Calculated properties

When orthorhombic C4H6O2 in Fdd2, no. 43 is calculated with HSE06+D3(BJ), the calculated band gap is 6.22 eV.